Computed values

* amorphous InGaZnO4 (cooled at 270 K/ps), In atom (neighbours O at 2.08, 2.08, 2.29 and 2.38 Å; nearest metal Ga at 3.19 Å; 2.04 Å from the defect) with the most spin in its sphere at an O vacancy (charge +1; the missing O was bonded to 2 In and 1 Ga; nearest metals In at 2.0 Å, In at 2.1 Å, Ga at 2.3 Å, Ga at 3.5 Å and In at 3.8 Å): LAK on r²SCAN geometries (remark: a learned potential made the glass; this form is never the stable one in HSE06) s-projected atomic spin population (PAW sphere) 0.148 electrons, atomic p spin population (PAW sphere) 0.086 electrons, on-site d spin population (PAW sphere) 0.000 electrons